With r2SCAN, we obtain for Mg$_{2}$SiO$_{4}$ (C2/m) (pressure: 7.5 GPa) an enthalpy difference with respect to the Pnma structure of 247.4 meV/atom.